Simulation summary

Q: What does HSEsol give for Al3TeSeS [P1]?
A: The computed least direct gap is 2.15 eV, the computed band gap with spin-orbit coupling is 2.04 eV, the density is 3.35 g/cm³ and the energy above competing phases is 30 meV/atom.

Q: What does r2SCAN meta-GGA give for Pd2Cu10AgAu11 [P4/mmm]?
A: The net moment is 0.00 μB/atom.

Task: estimate the r2SCAN meta-GGA result for the (310) face of Sn5O6 [Cc].
Answer: surface energy 0.47 J/m2

Q: What does r2SCAN+rVV10 give for Pb2Ta2O7 [Cmmm]?
A: The computed least direct gap is 1.63 eV.

Task: estimate the r2SCAN meta-GGA result for Cu2ZnSiTe2Se2 [C2].
Answer: computed band gap 0.72 eV

Q: What does r2SCAN meta-GGA give for the (010) face of CaGd3Tb4N8 [Cmmm]?
A: The surface energy is 1.03 J/m2.

Task: estimate the r2SCAN meta-GGA result for Fe2CoPb [Cmcm].
Answer: bulk modulus 94 GPa

Q: What does r2SCAN meta-GGA give for Cs2NaYH3F3 [R3m]?
A: The net moment is 0.00 μB/atom.

Q: What does r2SCAN+rVV10 give for rocksaline MgWN2?
A: The energy of formation is -1.15 eV/atom.

Task: estimate the r2SCAN+rVV10 result for Zn3In3GaAs4Te3 [R3].
Answer: net moment 0.00 μB/atom

Q: What does r2SCAN+rVV10 give for SrBiO2Cl [I4mm]?
A: The energy of formation is -2.26 eV/atom.

Task: estimate the r2SCAN meta-GGA result for Ni4PdPtIr2O16 [Cmm2].
Answer: net moment 0.28 μB/atom

Task: estimate the r2SCAN meta-GGA result for Y7H2O7F5 [C2/m].
Answer: density 5.05 g/cm³, energy above competing phases 6 meV/atom and cohesive energy 6.45 eV/atom

Q: What does derived from a search for surface states (r2SCAN) give for ZnGa2SiN4 [Pmn21] (remark: may differ on a face or cut of like energy)?
A: The share of the crystal's semilocal gap that the face keeps is 84 %.

Task: estimate the r2SCAN meta-GGA result for the (111) surface of Ni2Ge [P4/nmm] (remark: on (111), O next to Ge and Ni, H to Ni).
Answer: energy of H2O's fragments side by side in r2SCAN -0.05 eV

Q: What does r2SCAN meta-GGA give for TiNi4Al3 [R-3m]?
A: The net moment is 0.00 μB/atom.

Task: estimate the r2SCAN meta-GGA result for the (01-15) face of Ba3Sn2Te6 [R-3c] (remark: perhaps lowered by a distortion).
Answer: surface energy 0.27 J/m2

Q: What does r2SCAN+rVV10 give for Cd2Zn3I8 [P21/m]?
A: The computed least direct gap is 2.77 eV.

Task: estimate the r2SCAN meta-GGA result for AgTaMoS4 [Cmcm].
Answer: computed band gap 0.44 eV

Q: What does r2SCAN meta-GGA give for Zr3Pt2N2 [R-3m]?
A: The density is 11.12 g/cm³, the cohesive energy is 6.74 eV/atom and the states at Fermi level is 0.531 per eV per atom.

Q: What does r2SCAN meta-GGA give for a neutral O vacancy in SrAl2O4 [P21] (O-rich)?
A: The defect formation energy is 6.49 eV.

Q: What does HSE06 hybrid DFT give for CuNbMo2Se6 [P2/m]?
A: The computed least direct gap is 0.84 eV.

Q: What does HSE06 hybrid DFT give for Mg2HfSn3I14 [P1]?
A: The computed band gap is 2.45 eV.

Task: estimate the r2SCAN+rVV10 result for B4O3N2 [Cm] (remark: no self-trapped carrier was found).
Answer: hole self-trapping energy 0.00 eV